First-principles data

We ran ωB97M-V/SMD//B3LYP-D4 on attack by two HF(aq) on the SiN_x model cluster Si(NHSiH3)F2-NHSiH3 with rupture of the Si–N bond (1 M pre-complexed etchant, +3 explicit H2O, associative route) (remark: this method missed its lab check) and found that its Gibbs energy of the reactant complex relative to the separated reactants (25 °C) is 31.8 kJ/mol, its Gibbs energy of the first transition state relative to the separated reactants (Si-F forms and H transfer, 25 °C) is 42.4 kJ/mol, its Gibbs energy of the first intermediate relative to the separated reactants (adduct, 25 °C) is 19.6 kJ/mol, its Gibbs energy of the second intermediate relative to the separated reactants (adduct, 25 °C) is -6.4 kJ/mol, its Gibbs energy of the third intermediate relative to the separated reactants (adduct, 25 °C) is 17.5 kJ/mol and its Gibbs energy of the fourth intermediate relative to the separated reactants (adduct, 25 °C) is -38.8 kJ/mol. We ran DD-PBE0 on HSE06 geometries on an indium-on-tin substitution (In_{Sn}) in rutile SnO2 (charge +1, spin 1, about C2v symmetry, nucleus: Sn with 6 O at 2.06 to 2.07 Å, 3.73 Å from the atom with the most spin, mean of 2 alike) (remark: the isotropic part lacks core polarization) and found that its isotropic ¹¹⁹Sn hyperfine coupling a is 5.68 MHz and its axial ¹¹⁹Sn hyperfine coupling b (A∥ = a + 2b) is -0.24 MHz. We ran PBEsol on AlP (F-43m) (in shear on (111) along [11-2], other stresses relaxed) and found that its true shear stress (at 1.4% shear strain) is 0.50 GPa, its true shear stress (at 3.5% shear strain) is 1.21 GPa, its true shear stress (at 7% shear strain) is 2.25 GPa, its true shear stress (at 10.5% shear strain) is 3.13 GPa, its true shear stress (at 14% shear strain) is 3.86 GPa and its true shear stress (at 17.5% shear strain) is 4.44 GPa. When the reaction H(surface) + 1/2 Br2(g) → Br(surface) + 1/2 H2(g) on Ge(100) 2×1 with both atoms of every dimer bearing one H, and Br in place of 0.8 H per nm² (1.28 nm² surface cell) is calculated with r2SCAN+rVV10 (remark: this method missed its lab check on metals), the mean reaction energy (from zero up to this coverage) is -1.42 eV. When Zn in fcc Cu at the Σ = 11 symmetric tilt boundary, GB plane (332), rotation axis [1-10] (1.20 nm² per solute atom) is calculated with RPBE (remark: only its sign in r2SCAN was checked against measurements), the Rice-Wang change in the work of separation per solute atom (negative if embrittling) (solute left where the cleavage finds it) is -0.08 eV. When the band of the symmetric Mo-C stretch of CH bonded to two C and Mo (mixed with the symmetric Mo-C stretch of CH bonded to two C and two Mo; one mode per cell) at the reacting site after the step C5H5* → C5H4* + H* (earlier: Cp is adsorbed alone) on pristine Mo(110) slab (cell area 1.1 nm²) is calculated with r2SCAN+rVV10 (remark: the product may have lower forms), the mean length of the stretching bonds is 2.323 Å, the Cartesian force constant between the bond's two atoms (along the bond) is 4.7 eV/Å² and the share of the named motion in the band is 52 %. When HfS2 (P-3m1) with Cl on 1.04% of the S sites (3.1×10²⁰ cm⁻³) (bulk layered crystal, periodic array of neutral dopants, at the undoped r2SCAN+rVV10 lattice, no spin-orbit coupling) is calculated with TASK on r2SCAN+rVV10 geometries (remark: not checked against measurements), the Fermi level above the conduction band edge (undoped host with as many electrons in rigid bands) is 0.074 eV and the density of states at the Fermi level (undoped host with as many electrons in rigid bands) is 6.8e+21 per eV per cm³. We ran HSE06 on S on C's site next to interstitial N in 4H-SiC (P63mc) (on the hexagonal site of C, net spin 1 μB at charge 0 and 0 μB at charge -1, in a metastable form at charge 0) (remark: one charge is never the lowest (negative U); such barriers missed their lab check, and real ones can be far lower) and found that its classical capture barrier from the configuration-coordinate curves (electron capture at charge 0) is 0.32 eV, its Marcus capture barrier (electron capture at charge 0) is 0.43 eV and its Marcus capture barrier (hole capture at charge -1) is 0.32 eV. We ran RPBE//rev-vdW-DF2 on the reaction Rh(CH2CHCHCH2)(Cp)* → Rh(CH2CHCCH2)(Cp)* + H* on Rh(211) precovered with 1.7 (Cp) per nm² (1.78 nm² cell) (remark: the layer rearranges into a higher form than its reference, and a lower one may exist; the search may have missed a lower arrangement of the layer; it binds differently on the clean surface) and found that its energy of the transition state less that on the clean surface, both relative to the gas is 1.61 eV. We ran HISS on a near-interface Si vacancy, HfO2/SiO2 on (001) Si0.75Ge0.25 strained to the Si lattice (1.6 Å into the Si0.75Ge0.25 from interface 4, the lower (001) face of Si0.75Ge0.25 against SiO2, at a site bonded to 4 Si, Fermi level at the VBM of Si0.75Ge0.25, against Si) (remark: one site in one model; the defect moves or rebonds away from this site; not checked against measurements) and found that its formation energy (charge +2) is 3.12 eV. We ran ωB97M-V/SMD//B3LYP-D4 on the aqueous cleavage of the Sn-O bond of Sn(OH)3-OSn(OH)2CH3 (a cluster model of a tin-oxo resist) by HF with H3O⁺ (3 extra explicit H2O, [preassociated etchant] = 1 M, via initial coordination of the entering group to the metal) (remark: this method missed its lab check; includes the metal's uptake of water; the metal may hold too few waters; forms with a further bridge, which can be much lower, were left out) and found that its Gibbs energy of the first transition state relative to the separated reactants (Sn-F forms and H transfer, 25 °C) is -55.4 kJ/mol, its Gibbs energy of the intermediate relative to the separated reactants (with the bond whole and a new group other than water on the metal, 25 °C) is -126.0 kJ/mol, its Gibbs energy of the second transition state relative to the separated reactants (Sn-O breaks, 25 °C) is -77.6 kJ/mol and its Gibbs energy of the product complex relative to the separated reactants (25 °C) is -104.3 kJ/mol. We ran HSE06-D3(BJ)//r2SCAN+rVV10 on the reaction Ga (adatom) + Si (top layer) → Ga (top layer) + Si (adatom) (an adatom's exchange into the top layer) on clean Si0.75Ge0.25(001)-(2×1) with ain-plane = a_Si (ε = −1.0%) (2.36 nm² surface cell) (remark: not checked against measurements; a bare dimer is flat rather than buckled in some state; one random arrangement of the alloy) and found that its reaction energy is 0.59 eV. We ran r2SCAN+rVV10 on the reaction B-N + HBr → B-Br + H-N of one molecule with one B-N bond in sp²-bonded amorphous phase of BN (breaking one 1.45 Å bond, chosen for its low saddle-point energy, between an attacked B with 3 N ligands and a leaving N linking 3 B at 112° and 115° to the bond) (remark: the glass is a bond-switching model; the molecule splits at another bond first; the attacked bond doesn't fully break) and found that its zero-point correction to the reaction energy (from the free gas and the empty glass) is 0.18 eV. When V_{Nb}-mediated Au_{Nb} diffusion in Nb (path: the lowest for long-range travel) is calculated with RPBE (remark: an unconfirmed saddle), the migration barrier is 0.93 eV. We ran rev-vdW-DF2 with HSE06 band edges on a lithium-on-titanium substitution (Li_{Ti}) in rhombohedral BaTiO3 (using elemental reference phases for the atomic chemical potentials) (remark: not checked against measurements) and found that its formation energy with Fermi level in mid gap is 5.86 eV and its most stable charge with Fermi level in mid gap is -3 e. We ran rev-vdW-DF2 on the band of the bend of OH bonded to Hf (one mode per cell) at the reacting site before the step Hf-O-H* + SiMe3(NMe2) → Hf-O-SiMe3* + HNMe2 (earlier: HfCl4 binds at O-H and loses Cl as HCl, then H2O replaces the grafted group's Cl with OH, releasing HCl (three times)) on α-cristobalite SiO2(101) with 4.9 single silanols per nm² (1.6 nm² cell) (remark: such values missed their lab check in r2SCAN+rVV10; less sure, as it couples to atoms that were held) and found that its harmonic wavenumber is 737 cm-1. We ran rev-vdW-DF2 on a parallel bilayer of Bi2Se3 in AbCaB AbCaB stacking (registry given bottom first, anions in caps) (remark: not checked against measurements) and found that its interlayer shear mode of rigid layers is 8.7 cm-1 and its interlayer breathing mode of rigid layers is 19.4 cm-1. We ran ωB97M-V/SMD//B3LYP-D4 on the second transition state in the aqueous cleavage of the Mo-O bond of MoO2(OH)-OMoO2OH (a cluster model of MoO3) by NH2OH (by its O) (3 further explicit waters, etchant at 1 mol/L, a path on which the metal first binds the new group; at this point: Mo-O breaks) and found that its Mo-O Wiberg bond order (bond to the leaving group) is 0.04, its intrinsic atomic orbital charge on the central Mo is 1.90 e and its intrinsic atomic orbital charge on the leaving O is -0.78 e. When a Ga atom (bonded to 6 O; 3.91 Å from the defect) at an O vacancy (charge +2; the missing O was bonded to 3 Ga; nearest metals Ga at 1.6 Å, Ga at 2.1 Å, Ga at 2.2 Å, Ga at 3.1 Å and Ga at 3.3 Å) in amorphous Ga2O3 is calculated with LAK on r2SCAN geometries (remark: such values missed their lab check; a learned potential made the glass; includes a lasting rearrangement of the glass), the quadrupole coupling C_Q of ⁷¹Ga is -11.5 MHz. When the etch step (*C)3CH + O(g) → (*C)3C• + OH(g) (O• taking H) on mono-H-terminated diamond(111) (one H per top C) (0.88 nm² surface cell) is calculated with HSE06-D3(BJ)//r2SCAN+rVV10 with a CCSD(T) cluster correction (remark: this method missed its lab check on barriers; a spin crossing wasn't calculated; no saddle was found; other bonds change too; semilocal DFT tends to lower or remove radicals' barriers; the barrier from the intact adsorbed state is unknown), the overall barrier (largest rise from any state to a later one, desorption included) is 4.43 eV. When the reaction Zr* + 4 F* + 2 SiBr4(g) → ZrF2Br2(g) + 2 SiFBr3(g) at the added Zr atom (originally bonded to 6 F) on β-ZrF4(100) with one ZrF4 adunit (1.54 nm² surface cell) is calculated with ωB97M-V//r2SCAN+rVV10 (remark: r2SCAN+rVV10 missed its lab check on which materials etch), the overall reaction energy per atom removed is 1.40 eV. When an O atom (bonded to 1 In and 3 Zn at 1.92 to 2.18 Å) in amorphous phase of In-Ga-Zn-O with 1:2:1 cation stoichiometry (melt-quench model no. 7, without defects) is calculated with r2SCAN with semicore states (remark: such values missed their lab check; a learned potential made the glass), the quadrupole coupling C_Q of ¹⁷O is -2.51 MHz. When the V_N + 2H defect close to the interface of Si3N4 on the polar faces of GaN (GaN(0001)/a-Si3N4, Ga face, interface 1, distance 1.5 Å into a-Si3N4) is calculated with r²SCAN (remark: one site in one model; this method missed its lab check), the N-H bond length (charge state +1) is 1.033 Å, the harmonic N-H stretch wavenumber (charge state +1) is 3213 cm-1, the anharmonic N-H stretch wavenumber (charge state +1) is 3006 cm-1, the harmonic N-D stretch wavenumber (charge state +1) is 2348 cm-1 and the anharmonic N-D stretch wavenumber (charge state +1) is 2238 cm-1. When a nickel dopant on a dysprosium site in bixbyite Dy2O3 (on the 8a site with 6 O neighbours at a mean 2.28 Å) is calculated with HSE06 (remark: this method missed its lab check on levels), the emission width at 300 K (electron capture at charge 0) is 0.77 eV.